{"compound": "orthorhombic Y₅Pt₆", "space_group": "Cmmm, orthorhombic", "method": "r²SCAN", "DOS at E_F [per eV per atom]": 0.57}
{"compound": "monoclinic TlLaSiSe₄", "space_group": "P2₁, monoclinic", "method": "r²SCAN+rVV10", "electron effective mass m* [m0]": 0.83}
{"compound": "NaCuNiF6", "space_group": "P-31c", "method": "r²SCAN+U", "average QTAIM atomic volume of Na [Å3]": 8.3, "average QTAIM atomic volume of Cu [Å3]": 7.0, "average QTAIM atomic volume of Ni [Å3]": 8.8, "average QTAIM atomic volume of F [Å3]": 14.3}
{"compound": "monoclinic TaNbWMo₃", "space_group": "P2₁/m, monoclinic", "method": "r²SCAN", "5d-projected electron count per Ta site in the occupied bands": 3.9, "normalized first moment of the occupied Ta 5d projected density of states about E_F [eV]": -2.24, "4d-projected electron count per Nb site in the occupied bands": 4.3, "normalized first moment of the occupied Nb 4d projected density of states about E_F [eV]": -2.12, "5d-projected electron count per W site in the occupied bands": 4.9, "normalized first moment of the occupied W 5d projected density of states about E_F [eV]": -2.65}
{"compound": "Ba8RhAu2Sb", "space_group": "P2/m", "system": "121Sb Mössbauer spectrum", "method": "r²SCAN", "δ_IS (Sb, rel. to InSb) [mm/s]": 0.75, "signed quadrupole coupling constant (QCC) of Sb [mm/s]": -2.47, "main component V_zz of the EFG tensor at Sb [×10²¹ V/m²]": 5.64, "EFG asymmetry parameter η at the Sb site": 0.44}
{"compound": "NdAgPb", "space_group": "P63mc", "method": "r²SCAN", "DOS at E_F with SOC [per eV per atom]": 0.13}
{"compound": "alpha-europium(II) metaborate", "method": "r²SCAN", "electron effective mass m* [m0]": 0.50}
{"compound": "InPuCl4", "space_group": "C2/c", "method": "r²SCAN+rVV10", "electron DOS effective mass [m0]": 5.0, "effective conduction band density of states (300 K) [cm^-3]": 2.8e+20, "energy offset of the next same-spin conduction band [eV]": 0.03, "separation between E_c↑ and E_c↓ [eV]": 1.65, "valence band DOS mass [m0]": 29, "N_v at 300 K [cm^-3]": 3.9e+21}
{"compound": "tetragonal MgHgTe₂", "space_group": "P4̄m2, tetragonal", "method": "r²SCAN+rVV10", "electron DOS effective mass [m0]": 0.11, "effective conduction band density of states (300 K) [cm^-3]": 9e+17, "energy distance from the lowest conduction band to the next [eV]": 1.96, "hole mass [m0]": 0.66, "valence band DOS mass [m0]": 1.3, "N_v at 300 K [cm^-3]": 3.8e+19}
{"compound": "Rb2YPuO6", "space_group": "Fm-3m", "method": "r²SCAN+U", "E_form [eV atom⁻¹]": -2.70}
{"compound": "cubic K₄TlMn₃Br₁₂", "space_group": "Im3̄m, cubic", "method": "r²SCAN+U+rVV10", "E_above_hull [meV per atom]": 85, "density [g/cm3]": 3.90, "spin-orbit-corrected formation energy per atom [eV atom⁻¹]": -1.393}
{"compound": "rhombohedral SnV₃Cl₈", "space_group": "R3̄m, rhombohedral", "method": "r²SCAN+U+rVV10", "E_form [eV atom⁻¹]": -1.44}
{"compound": "monoclinic C₇H₃BaNO₄", "space_group": "C2/c, monoclinic", "method": "r²SCAN+rVV10", "calculated direct gap E_g^dir [eV]": 3.45}
{"compound": "monoclinic La₆PtSe₃S₂", "space_group": "C2/m, monoclinic", "method": "r²SCAN+rVV10", "main component V_zz of the EFG tensor at S [×10²¹ V/m²]": 0.51, "EFG asymmetry parameter η at the S site": 0.05, "magnitude of e²qQ/h at the S site [MHz]": 0.855, "highest-frequency S NQR line [MHz]": 0.428}
{"compound": "trigonal SrGaGe₂", "space_group": "P3̄m1, trigonal", "method": "r²SCAN", "magnitude of e²qQ/h at the Ga site [MHz]": 13.8, "highest-frequency Ga NQR line [MHz]": 6.88}
{"compound": "tetragonal Ni₁₂GeSi₃", "space_group": "P4/mmm, tetragonal", "method": "r²SCAN", "nearest-neighbour spacing d(Ni–Ni) [angstrom]": 2.44, "shortest Ni–Si bond length [angstrom]": 2.44, "shortest Ni–Ge bond length [angstrom]": 2.46}
{"compound": "orthorhombic ThNp₂F₁₁", "space_group": "Ibam, orthorhombic", "method": "r²SCAN+U", "shortest Np–F bond length [angstrom]": 2.22, "shortest Th–F bond length [angstrom]": 2.33}
{"compound": "orthorhombic Zr₂Ni₃In₅", "space_group": "Cmc2₁, orthorhombic", "method": "r²SCAN", "average net Bader charge per Zr atom [e]": 1.45, "average net Bader charge per Ni atom [e]": -0.85, "average net Bader charge per In atom [e]": -0.07}
{"compound": "monoclinic RbKGeSe₂S", "space_group": "C2/m, monoclinic", "method": "r²SCAN+rVV10 shifted to the HSE06 gap", "direct absorption onset at α = 1 μm⁻¹ [eV]": 3.21, "calculated optical absorption onset relative to E_g [eV]": 0.45, "direct absorption onset at α = 10 μm⁻¹ [eV]": 3.80, "linear absorption coefficient (direct transitions, 589 nm) [per μm]": 0.00, "photovoltaic efficiency limit of a 0.5 μm film from direct optical transitions [%]": 2.6}
{"compound": "triclinic C₃₄H₂₀F₄O₂", "space_group": "P1̄, triclinic", "method": "r²SCAN+rVV10", "average net Bader charge per C atom [e]": 0.11, "average net Bader charge per H atom [e]": 0.07, "average net Bader charge per O atom [e]": -1.18, "average net Bader charge per F atom [e]": -0.69}
{"compound": "orthorhombic Y₂AgZn₃", "space_group": "Fmmm, orthorhombic", "method": "r²SCAN", "reflection dip wavelength λ_dip [nm]": 410, "reflectivity at the dip [%]": 30}
{"compound": "La3FeAu", "space_group": "C2/m", "method": "r²SCAN", "La spin moment magnitude (with SOC) [μ_B]": 0.17, "Fe spin moment magnitude (with SOC) [μ_B]": 2.51}
{"compound": "NaCl-type yttrium antimonide", "method": "r²SCAN+rVV10", "σ_abs/V for a small spherical nanoparticle in water at λ = 400–700 nm [μm²/μm³]": 13, "σ_abs/V for a small spherical nanoparticle in water at λ = 700–1350 nm [μm²/μm³]": 4.4}
{"compound": "tetragonal MnNiPd₆", "space_group": "P4/mmm, tetragonal", "method": "r²SCAN", "site-projected magnetic moment of Mn [μ_B]": 4.17, "site-projected magnetic moment of Ni [μ_B]": 1.09}